Simulation summary

According to r2SCAN+rVV10, As₂Te₂Se (P2₁/c, No. 14) has an enthalpy of formation of -0.01 eV per atom.

According to r2SCAN+rVV10, BiIrSe2 (R-3m) has an enthalpy of formation of -0.26 eV per atom.

At the r²SCAN level, Sc₂Zr₃N₆ (C2/m, No. 12) shows an enthalpy of formation of -1.90 eV per atom.

At the r2SCANh level, Ti₇SiO₁₆ (R32, No. 155) shows an enthalpy of formation of -3.14 eV per atom.

At the r²SCAN level, HgZnSi₂As₄ (I4̄, No. 82) shows an enthalpy of formation of -0.15 eV per atom.

At the HSE06 level, PbSnO₄ (Cmmm, No. 65) shows an enthalpy of formation of -1.20 eV per atom.

At the r²SCAN level, K₇NaSn₂Ge₆ (Pa3̄, No. 205) shows an enthalpy of formation of -0.28 eV per atom.

At the HSE06 level, LaPSe₄ (I4₁/acd, No. 142) shows an enthalpy of formation of -1.09 eV per atom.

According to r²SCAN, TiVC₂ (Pmmn, No. 59) has an enthalpy of formation of -0.76 eV per atom.

At the r²SCAN level, AlZr₄N₃ (P6₃/mmc, No. 194) (non-spin-polarized) shows an enthalpy of formation of -1.59 eV per atom.

At the r2SCAN+rVV10 level, LiTb2Ir2 (Immm) shows an enthalpy of formation of -0.71 eV per atom.

According to PBEsol, Ti₆Sb₂O (P3̄m1, No. 164) has an enthalpy of formation of -0.98 eV per atom.

At the r²SCAN level, LiSc2O3 (C2/m) shows an enthalpy of formation of -3.18 eV per atom.

Experiment gives B3O3F3 (phase not stated) a formation enthalpy of -2454 kJ/mol (298.15 K, solution calorimetry). According to r²SCAN, BOF (Pca2₁, No. 29) has an enthalpy of formation of -2.76 eV per atom.

According to r2SCAN+U, TlPbCo2GeO4(PO4) (P21) has an enthalpy of formation of -1.75 eV per atom.

According to r²SCAN, AuGe (Cmmm, No. 65) has an enthalpy of formation of 0.04 eV per atom.

According to r²SCAN, ScCd2 (P6222) has an enthalpy of formation of -0.14 eV per atom.

According to r²SCAN, SmNiB₄ (I4/mmm, No. 139) has an enthalpy of formation of -0.62 eV per atom.

At the PBEsol level, Ti₂ReOs (Fm3̄m, No. 225) shows an enthalpy of formation of -0.55 eV per atom.

According to r²SCAN, Y5Mg4In17Sn4N30 (P3) has an enthalpy of formation of -0.47 eV per atom.

According to PBEsol, V₄Re₃Os (Im3̄m, No. 229) has an enthalpy of formation of -0.34 eV per atom.

According to r²SCAN, HgSiSe3 (C2221) has an enthalpy of formation of -0.40 eV per atom.

At the r²SCAN level, PmPt₂B₂C (I4/mmm, No. 139) shows an enthalpy of formation of -0.70 eV per atom.

According to r²SCAN, SrHg₃Ti₄O₁₂ (R3̄, No. 148) has an enthalpy of formation of -2.46 eV per atom.

At the HSE06 level, CuIrO₂ (R3̄m, No. 166) shows an enthalpy of formation of -0.57 eV per atom.

According to r²SCAN, Ga26O3N21 (Pm) has an enthalpy of formation of -0.63 eV per atom.

At the HSE06 level, CsInReO₄Br₃ (P1, No. 1) shows an enthalpy of formation of -1.53 eV per atom.

According to vdW-DF-cx, ThTeSe₂ (P2₁/m, No. 11) has an enthalpy of formation of -1.26 eV per atom.

At the r²SCAN level, ZrMoN₂ (Pnma, No. 62) shows an enthalpy of formation of -1.28 eV per atom.

As measured, InS (Pnnm) has a formation enthalpy of -138.1 kJ/mol (298.15 K). According to r²SCAN, InS (P2/m, No. 10) has an enthalpy of formation of -0.70 eV per atom.

According to r²SCAN, Y3AuO (Cmcm) has an enthalpy of formation of -1.66 eV per atom.

According to PBEsol, ScNbB₂ (Amm2, No. 38) has an enthalpy of formation of -0.65 eV per atom.